Calculated properties

When the reaction MoF6(gas) + 3/2 SiH4(gas) ⟶ Mo(solid) + 3/2 SiF4(gas) + 3 H2(gas) is calculated with RPBE//rev-vdW-DF2 (remark: this method missed its lab check, putting depositions too far uphill), the ΔE_elec of reaction is -5.81 eV, the ΔG at 200 °C with each gas at 1 bar is -6.88 eV, the ΔG at 300 °C with each gas at 1 bar is -7.08 eV and the ΔG at 400 °C with each gas at 1 bar is -7.30 eV.